DFT results

amorphous oxide of In and Zn in the atomic ratio 2:1, In atom (bonded to 5 O; 3.83 Å from the defect) at interstitial H (charge -1; as H on metal; nearest metals In at 1.8 Å, In at 1.9 Å, In at 3.0 Å, In at 3.4 Å and Zn at 3.7 Å) | HSE06 on r2SCAN geometries (remark: such values missed their lab check, which had only other elements; a learned potential made the glass; usually not the lowest form at this charge; includes a lasting rearrangement of the glass) | ¹¹⁵In NMR quadrupolar coupling parameter C_Q -202 MHz